Computed values

With PBEsol, we obtain for Pb substituting for Ga in TaPt9Ga2 in P4/mmm (1 in 8) a density of states within about 0.4 eV of the Fermi energy of 0.391 states/eV per atom.
With MS-PBEl, we obtain for the (001) surface of Ba4 O1 Zn1 in Cmcm, #63 (10.7 Å film) (remark: doubtful: it includes the strain energy of another functional's geometry) a surface energy σ of 0.33 J m⁻².
Calculations on the (010) surface of As1 Cs1 H1 in C2/m, #12 (11.3 Å film) with HSE06 yield an ionization energy of 2.36 eV.
Calculations on La2 Rh3 Zn1 in P6₃/mmc, #194 with PET-OMat-S (machine-learned potential) yield an average volume per atom of 19.3 Å^3/atom.
With HSE06, we obtain for the (100) surface of Au4 Ti1 in I4/m, #87 (6.5 Å film) a density of states within about 0.2 eV of the Fermi energy of 0.545 states/eV per atom.
Calculations on the Pb_Sn defect in Sn1 Te4 Y2 in P1̄, #2 (1 in 5) with LDA (remark: doubtful: it includes the strain energy of another functional's geometry) yield an energy of substitution of -0.21 eV.
Calculations on beryllium selenide in P3̄m1, #164 with r2SCAN+D3(BJ) yield an a-axis lattice constant of 3.633 Å and a cell length c of 6.377 Å.
With HSE06, we obtain for the (110) surface of cesium peroxide in Cmce, #64 (15.9 Å film) a ⟨dNN⟩ of 2.170 Å, a z_max − z_min of the slab's atomic positions of 14.60 Å and a minimum interatomic distance of 1.473 Å.